First-principles data

crystal & case & functional & remark & result \\
\hline
conversion of adsorbed TiF$_4$ and adsorbed AlI$_2$ into adsorbed AlFI$_2$ and adsorbed TiF$_3$ on Al-terminated Al$_3$Ti(110) & - & RPBE//rev-vdW-DF2 & this method puts whole depositions too far uphill & reaction energy (each species adsorbed separately) 0.46 eV \\
Si(001)-(2×1) with spectator H adatoms and a single Sb atom buried directly below the reaction site & reaction Ge2H6(g) → GeH3* + GeH3* (dissociative adsorption) at the two atoms of one dimer (bare Si and bare Si), 2.36 nm² supercell & r²SCAN+rVV10 & not checked against measurements & adsorption energy before reaction (negative if bound) -0.41 eV; reaction energy (from the separated reactants to the product) -1.70 eV \\
β-trisilicon tetranitride & Si-on-N antisite defect, N site with Si coordination number 3 and average bond distance 1.73 Å, supercell moment 1 μB for charge +2, 0 μB for charge +1 & DFT-r2SCAN & one charge would lose its carrier to a band; such barriers missed their lab check, and real ones can be far lower & classical capture barrier from the configuration-coordinate curves (hole capture at charge +1) 0.32 eV \\
solid Pd(C8H8NO)2 (C8H8NO has SMILES CC([O-])=Cc1ccccn1) & molecular crystal, space group P21/c, Z = 2 in the primitive cell & rev-vdW-DF2 & this method missed its lab check on differences between like compounds & change in zero-point energy on sublimation -3.1 kJ/mol \\
the gas-phase dissociation RuF(OH) → RuF + OH & - & CCSD(T)//ωB97X-D3(BJ) & not checked against measurements & bond dissociation energy at 0 K 4.26 eV \\
methylated amorphous SiO$_2$ as a model for SiOCH, with 2.8 Si–CH$_3$ nm⁻² and 1.4 OH nm⁻² & tricarbonyl(trimethylenemethane)ruthenium adsorbed on a full inhibitor layer of (dimethylamino)trimethylsilane (bound by SiMe3(NMe2) + H* → SiC3H9* + C2H7N; 0.7 per nm²), surface cell area 1.45 nm² & HSE06-D3(BJ)//r²SCAN+rVV10 & not checked against measurements; one patch of a glass that a learned potential made; the slab may have a lower form & molecular adsorption energy (negative if bound) -0.62 eV \\
InGaZnO$_4$ quenched into the amorphous state at 270 K ps⁻¹ & In atom (with a share of the trapped electrons; neighbours O at 2.17, 2.24, 2.25 and 2.55 Å; nearest metal In at 2.86 Å; 0.99 Å from the defect) at an O vacancy (charge 0; the missing O was bonded to 2 In and 1 Ga; nearest metals In at 1.0 Å, In at 2.2 Å, Ga at 2.9 Å, Ga at 3.4 Å and Zn at 3.7 Å) & HSE06 on r²SCAN geometries & such values missed their lab check, which had only other elements; a learned potential made the glass; the structure isn't a minimum in HSE06 & quadrupole coupling C_Q of ¹¹⁵In -242 MHz; field-gradient asymmetry η 0.40 \\
amorphous HfO2 on amorphous In3GaZn2O8 & Hf atom (bonded to 6 O at 1.98 to 2.51 Å; 2.5 Å from the defect's centre; 2.5 Å into the amorphous HfO2 from the interface) at interstitial H (charge +1; 0.2 Å into the amorphous HfO2 from the interface) in a stack & HSE06 ΔSCF & atoms' shifts narrowly missed their lab check; one small model of the interface; the frozen core made Hf's shifts 21% too large in test molecules & core-level Hf 4f binding-energy shift (relative to the mean line inside the amorphous HfO2 without the defect) 0.68 eV \\